DFT results

compound	space group	functional	result
C9H12O5	P-1, #2	r2SCAN+rVV10	elastic constant (C11) 28.9 GPa; elastic constant (C12) 12.4 GPa; elastic constant (C13) 7.8 GPa; elastic constant (C22) 32.2 GPa; elastic constant (C23) 6.3 GPa; elastic constant (C33) 23.3 GPa
C9H10N4O2S	P-1, #2	r2SCAN+rVV10	electron density of states mass 6.8 m_e; effective density of conduction states at 300 K 4.5e+20 per cm³; distance to the next conduction band 0.18 eV; hole mass 3.7 m_e; hole density of states mass 5.5 m_e; effective density of valence states at 300 K 3.2e+20 per cm³